First-principles data

formula  space group  case  functional  remark  principal ⁶⁷Zn hyperfine value (smallest in size) [MHz]  principal ⁶⁷Zn hyperfine value (middle in size) [MHz]  principal ⁶⁷Zn hyperfine value (largest in size) [MHz]
wurtzite zinc(II) oxide  P6$_3$mc, no. 186  N incorporated on the O sublattice ($\mathrm{N_{O}}$), charge +2, spin 1/2, about Cs symmetry, nucleus: Zn with 3 O at 1.95 to 1.96 Å and 1 N at 2.13 Å, 2.13 Å from the atom with the most spin, mean of 2 alike  HSE  this charge is never the stable one; the isotropic part lacks core polarization  18.0  18.9  32.2